r²SCAN+rVV10 predicts that the reaction O-H* + TiCp(NMe2)3 → O-Ti(C5H5)(NMe2)2* + HNMe2 (first ligand exchange) on (0001) surface of α-Al2O3, hydroxylated with 15.3 bridging OH per nm² (1.37 nm² supercell) (remark: other bonds change too) has a vacuum-aligned highest occupied eigenvalue of the slab in the final state without any gas-phase product of -4.99 eV, a position of the reacted slab's lowest empty electronic state relative to E_vac after release of any product gas of -2.53 eV and a Δμ_z per cell (z outward, surface after the step minus surface before, any gaseous product removed) of -0.25 e Å. r²SCAN+rVV10 gives the reaction N-H* + Si(OMe)4 → N-Si(OMe)3* + MeOH (first ligand exchange) on β-Si3N4(0001) terminated with 6.0 NH2 and 6.0 NH groups per nm² (1.50 nm² supercell) a vacuum-aligned highest occupied eigenvalue of the slab in the final state without any gas-phase product of -4.34 eV, a position of the reacted slab's lowest empty electronic state relative to E_vac after release of any product gas of -0.57 eV and a Δμ_z per cell (z outward, surface after the step minus surface before, any gaseous product removed) of -0.08 e Å. r²SCAN+rVV10 predicts that the reaction O-H* + O-Mg(OH)* → (O)2Mg* + H2O (condensation; following O-H* + MgCp2 → O-Mg(C5H5)* + CpH and then O-Mg(C5H5)* + H2O → O-Mg(OH)* + CpH; the grafted Mg is bonded to one O and two OH of the surface) on OH-covered a-SiO2 with 4.1 OH sites per nm² (1.45 nm² supercell) (remark: one patch of a glass that a learned potential made; the starting surface has a lower form) has a vacuum-referenced highest occupied level of the unreacted slab of -7.21 eV, an E_LUMO − E_vac of the slab before reaction of -1.71 eV and a transition-state shift in the cell's outward dipole with respect to the surface before the reaction step of 0.16 e Å. r²SCAN+rVV10 predicts that the reaction N-H* + AlCl3 → N-AlCl2* + HCl (first ligand exchange) on Si(100)-2×1 saturated with coadsorbed NH2 and H (one pair per dimer, all NH2 on one side of the row) (1.18 nm² supercell) (remark: its k-points omit Γ, so the gap may be too wide) has a vacuum-referenced highest occupied level of the unreacted slab of -4.54 eV, an E_LUMO − E_vac of the slab before reaction of -3.02 eV, a vacuum-aligned highest occupied eigenvalue of the slab in the final state without any gas-phase product of -5.52 eV and a position of the reacted slab's lowest empty electronic state relative to E_vac after release of any product gas of -4.00 eV.